{"formula": "erbium tantalum carbide ErTaC2", "sg": "R-3m, #166", "xc": "SevenNet-0 (machine-learned potential)", "elastic constant C44 [GPa]": 112.7, "Poisson's ratio (Hill average)": 0.280, "longitudinal speed of sound in a polycrystal [km/s]": 5.276, "transverse speed of sound in a polycrystal [km/s]": 2.916, "elastic Debye temperature [K]": 410.3}